Calculated properties

* gaseous InMe(SMe), name: (methanethiolato)(methyl)indium: ωB97X-D3(BJ) In(center)–C(ligand) distance 2.179 Å, distance between the indium and sulfur atoms 2.396 Å, carbon–indium–sulfur angle 115 deg